Simulation summary

compound & symmetry & case & theory & remark & result \\
\hline
reaction Fe(CO)5(g) → Fe(CO)4(g) + CO(g) & - & - & B2GP-PLYP-D3(BJ)//ωB97X-D3(BJ) & not checked against measurements; the double hybrid and the other functionals disagree; a ground state's spin is unsure; spin-contaminated & bond cleavage energy at 0 K 3.37 eV \\
Cr/InSe monolayer with one upper-face Se monovacancy (one Cr atom, no substrate) & - & - & HSE06+rVV10 on r2SCAN+rVV10 geometries & not checked against measurements; a trap on the path costs more to leave; from below, a trap on the path costs more to leave & penetration barrier from above, relative to the landing site 0.84 eV; ΔE‡ for upward passage through the sheet, relative to the landing site on the lower face 0.32 eV \\
B19 MoIr & - & single-crystalline, specularity parameter p = 0, average over crystal orientations & r2SCAN + spin-orbit coupling + a Boltzmann size-effect model & not checked against measurements; its bulk resistivity comes from a calculation that missed its lab check; the phonons aren't converged & film resistivity ρ at t = 5 nm, T = 295 K 21.2 μΩ cm; film resistivity ρ at t = 10 nm, T = 295 K 17.3 μΩ cm; film resistivity ρ at t = 20 nm, T = 295 K 15.3 μΩ cm; film resistivity ρ at t = 50 nm, T = 295 K 14.1 μΩ cm \\
Si & - & Sb_Si-O_i, charge +1, atom: Sb with 4 Si at 2.54 to 2.56 Å and 1 O at 3.26 Å, part of the defect & PBEsol ΔSCF on r2SCAN geometries & such values missed their lab check, which had only other elements; one k-point can split like atoms by about 0.3 eV & Sb 3d binding energy minus that of antimony substituting for silicon in charge state +1 -0.10 eV \\
clean (0001) facet of Ru & - & reaction HfCp2Cl2 → Hf(C5H5)2Cl* + Cl* (HfCp2Cl2 = dichlorobis(cyclopentadienyl)hafnium) at a full inhibitor layer of (dimethylamino)trimethylsilane (bound by SiMe3(NMe2) → SiC5H14N* + ½ H2; 1.9 per nm²), 1.57 nm² supercell & r2SCAN+rVV10 & an unconfirmed saddle; the inhibitors move aside, over an unknown barrier & Bader atomic charge of the Ru atom taking part in the reaction, at the transition state 0.07 e; Bader atomic charge of the Hf atom taking part in the reaction, at the transition state 2.03 e; Bader atomic charge of the Cl atom taking part in the reaction, at the transition state -0.64 e \\
hydrogenated amorphous silicon carbonitride (SiCN:H) with 39% H (modelled as Si36N22C28H54) & - & one NO molecule, at one cell's lowest site, centred 2.76 Å from the nearest atom of the undisturbed glass, closest contact N to H 2.49 Å & r2SCAN on r2SCAN+rVV10 geometries & not checked against measurements; the glass is a bond-switching model; the search can miss sites where the gas takes an electron or reacts & incorporation energy relative to the isolated gas species (negative if bound) -0.19 eV \\
Ir(MeCp)(chd) adsorbed on Ir(111) precovered with 5.6 NH per nm² & - & 1.61 nm² cell, chd: 1,3-cyclohexadiene & rev-vdW-DF2 & this method missed its lab check on clean surfaces; the layer has a lower arrangement that the search missed; the search may have missed a lower arrangement of the layer & adsorption energy E_ads (negative = bound) -0.98 eV \\
gaseous AlMe3 & - & name: trimethylaluminium (TMA) & B2GP-PLYP-D3(BJ)//ωB97X-D3(BJ) & - & vertical IP 9.75 eV; adiabatic ionization energy 8.84 eV \\
4H-SiC & - & W_Si center, 4H polytype, charge 0, spin 1, on the quasi-cubic site of Si, about C3v symmetry, nucleus: C with 3 Si at 1.86 to 1.87 Å and 1 W at 2.02 Å, 2.02 Å from the atom with the most spin, mean of 3 alike & HSE & - & A_iso(¹³C) -12.3 MHz; ¹³C anisotropic hyperfine parameter b (A∥ = a + 2b) 0.70 MHz; net unpaired spin inside the atomic Voronoi polyhedron 0.050 electrons; net s-electron spin within the atom's projector augmented-wave sphere -0.004 electrons; p-projected spin magnetization within the atom's PAW sphere -0.011 electrons \\
cubic RuAl & Pm-3m & Pt diffusion by exchange with a vacancy, substituting for Al, as a complex with a vacant Al site & optB86b-vdW on r2SCAN geometries & the same calculation in r2SCAN missed its lab check; a lower, disordered structure isn't counted; a structure wasn't relaxed in its final electronic state; an upper bound; the vacancy wasn't relaxed in its final electronic state & Q at fixed vacancy concentration 2.83 eV \\
MoF4 adsorbate on Mo(321) & - & - & detailed balance with unit sticking on RPBE//rev-vdW-DF2 & the same calculation in rev-vdW-DF2 missed its lab check on binding energies; some starts fell apart, so it may be short-lived & desorption rate constant at 200 °C, log10(k/s⁻¹) -18.4; desorption rate constant at 300 °C, log10(k/s⁻¹) -11.9; desorption rate constant at 400 °C, log10(k/s⁻¹) -7.3 \\
gas-phase reaction ZnI → Zn + I & - & - & a collision-limit estimate on r2SCAN-D4//PBE0-D3(BJ) & not checked against measurements & log10 of an upper bound on the high-pressure rate constant in s⁻¹ at 200 °C 0.1; log10 of an upper bound on the high-pressure rate constant in s⁻¹ at 300 °C 2.5; log10 of an upper bound on the high-pressure rate constant in s⁻¹ at 400 °C 4.2 \\